## oxygen left on a one-atom-thick palladium overlayer on the (111) face of gold by an exposure of 30 L to O₂ at 400 K
kinetic Monte Carlo on BEEF-vdW (VASP) results
oxygen surface coverage: 0.046 ML